DFT results

Q: What does transition-state theory on optB88-vdW//r2SCAN+rVV10 give for dicarbonyl(cyclopentadienyl)(ethyl)ruthenium adsorbed on β-Si3N4(0001) with surface group densities of 6.0 nm⁻² (OH) and 6.0 nm⁻² (NH) (cell footprint 1.50 nm², gas pressure set to 10 Pa) (remark: not checked against measurements; the slab has a lower form)?
A: The log10 of the equilibrium fractional coverage by the intact molecule, ignoring reactions (250 °C) is -6.6.

Q: What does RPBE//rev-vdW-DF2 give for SiClF3 on Si-terminated tetragonal WSi2(112) (remark: the same calculation in rev-vdW-DF2 missed its lab check)?
A: The adsorption energy (negative if bound) is 0.12 eV and the formation energy (against HF(g), SiH4(g), HCl(g) and H2(g)) is -4.04 eV.

Q: What does HISS give for V_O defect in the interface region of a-HfO2 on a-Al2O3 (at a depth of 4.1 Å in amorphous HfO2 from interface 2, 3-fold coordinated by Hf) (remark: one site in one model; shallow levels aren't counted; a lower structure may be missing)?
A: The stable charge with the Fermi level at the VBM of amorphous HfO2 is 2 e and the stable charge with the Fermi level at the CBM of amorphous HfO2 is 0.00 e.

Task: estimate the LAK on r2SCAN geometries result for a Zn atom (bonded to 4 O; 3.30 Å from the defect) at an O vacancy (charge 0; the missing O was bonded to 3 In and 1 Zn; nearest metals In at 1.5 Å, Zn at 1.8 Å, In at 2.3 Å, In at 2.9 Å and Zn at 3.3 Å) in a-In–Ga–Zn–O with cation ratio In:Ga:Zn = 5:1:6 (remark: such values missed their lab check; a learned potential made the glass).
Answer: quadrupole coupling C_Q of ⁶⁷Zn 18.8 MHz

Task: estimate the transition-state theory on r2SCAN+rVV10 result for the reaction Ti-O + HF → Ti-F + H-O of one molecule with one Ti-O bond in amorphous TiO2 (at one 1.78 Å bond picked for a low transition state, with the attacked Ti bonded to 5 O, and the leaving O to 2 Ti at an angle of 131° to the bond) (remark: not checked against measurements; a learned potential made the glass; other bonds change too; the search is unsure in glasses with a metal; the attacked bond doesn't fully break; the energy may include a settling of the glass; no tunnelling or back reaction).
Answer: log10 of the rate per bond in s⁻¹ (in equilibrium with the gas at 1 bar, 400 °C) 7.1 and log10 of the rate per bond in s⁻¹ (in equilibrium with the gas at 1 bar, 900 °C) 6.4

Q: What does r2SCAN molecular dynamics give for a struck C lattice atom in silicon carbide [F-43m] (PKA coordinated by 4 Si, 184-atom supercell, 0 K, recoil direction [0.32 -0.48 1], 26° from the direction to a bonded neighbor, impact parameter 0.8 Å with the Si atom 1.7 Å ahead) (remark: not checked against measurements; from the kinematics of one head-on collision with a free atom)?
A: The minimum H ion energy to give the threshold recoil (for any lasting damage) is 131 eV, the minimum He ion energy to give the threshold recoil (for any lasting damage) is 49.9 eV, the minimum B ion energy to give the threshold recoil (for any lasting damage) is 37.5 eV, the minimum F ion energy to give the threshold recoil (for any lasting damage) is 39.4 eV, the minimum Ar ion energy to give the threshold recoil (for any lasting damage) is 52.6 eV and the minimum As ion energy to give the threshold recoil (for any lasting damage) is 78.5 eV.

Q: What does r2SCAN+rVV10 give for the Al(111)/w-Al0.67Sc0.33N(0001)/Al(111) capacitor in short circuit (8 cation planes thick, ordered alloy with zigzag chains of the rarer cation, fcc Al strained to fit the film, abrupt single-domain model, with 1/3 O added for each outermost cation at its top interface, polarized toward the top interface, at the interface that the polarization points away from) (remark: not checked against measurements; an electrode reconstructed)?
A: The distance from the film's outermost cations to the electrode's first plane is 2.58 Å, the buckling of the electrode's first plane is 0.86 Å, the Bader charge of the nearer half of the electrode is 5.64 e/nm², the mean Bader charge of the film's outermost N is -2.28 e and the greatest height of the film's N beyond its outermost cations is 0.56 Å.

Task: estimate the r2SCAN+rVV10//rev-vdW-DF2 result for the elementary step CH2NH2* → CH2* + NH2* on NiAl(110) with mixed Al/Ni termination (remark: the same calculation in rev-vdW-DF2 missed its lab check).
Answer: activation barrier from the adsorbed reactant 1.24 eV

Task: estimate the HSE06 on r2SCAN geometries result for a Ga atom (bonded to 4 O; 2.87 Å from the defect) at an O vacancy holding two H (charge +2; as one H on metal and a hydroxyl; the missing O was bonded to 3 In; nearest metals In at 1.9 Å, In at 2.1 Å, In at 2.3 Å, In at 3.1 Å and Ga at 3.3 Å) in amorphous In-Ga-Zn oxide (In:Ga:Zn = 2:1:1) (remark: such values missed their lab check; a learned potential made the glass).
Answer: quadrupole coupling C_Q of ⁷¹Ga 11.0 MHz

Task: estimate the ωB97M-V//ωB97X-D3(BJ) result for the gas-phase dissociation MgF(OH)⁺ → Mg(OH)⁺ + F (remark: not checked against measurements).
Answer: dissociation energy at 0 K 2.58 eV

Q: What does GGA-PBEsol give for Te-doped m-Hf0.5Zr0.5O2 (P21/c), 3.12 cat% Te (σ = 0, single SQS configuration, Zr16Hf15TeO64) (remark: not checked against measurements)?
A: The mean optical permittivity is 5.21.

Task: estimate the r2SCAN+rVV10 result for N2 on an otherwise clean Ir(111) surface (non-dissociative adsorption, θ = 0.98 nm⁻²).
Answer: deformation energy of the surface 0.18 eV, deformation energy of the adsorbate 0.02 eV, interaction energy of the deformed adsorbate and surface -0.86 eV, nonlocal dispersion term of the adsorption energy -0.16 eV, zero-point energy change on adsorption 0.07 eV and highest harmonic wavenumber of the adsorbate 2235 cm-1